First-principles data

When La3Si2 (lanthanum silicide) (P4/mbm, no. 127) is calculated with r²SCAN+rVV10, the elongation of the crystal's equilibrium form is 1.05, the equilibrium morphology flatness is 1, the area fraction of the dominant facet family in the Wulff shape is 43 %, the area-averaged γ of the equilibrium crystal shape (ECS) is 1.10 J/m^2, the 5 nm particle formation energy is -0.477 eV atom⁻¹ and the Wulff crystal sphericity is 0.97.
We ran r²SCAN on BaMn2O3 (Immm) and found that its elongation of the crystal's equilibrium form is 1.04, its equilibrium morphology flatness is 1.14, its area fraction of the dominant facet family in the Wulff shape is 43 %, its area-averaged γ of the equilibrium crystal shape (ECS) is 0.858 J/m^2, its 5 nm particle formation energy is -2.149 eV atom⁻¹ and its Wulff crystal sphericity is 0.95.